DFT results

amorphous InGaZnO₄ generated with a cooling rate of 3 K/ps, O atom (bonded to 2 In, 1 Ga and 1 Zn at 1.95 to 2.37 Å), defect-free, melt-quenched sample 1
functional: r2SCAN with semicore states
remark: such values missed their lab check; a learned potential made the glass
¹⁷O C_Q: 1.51 MHz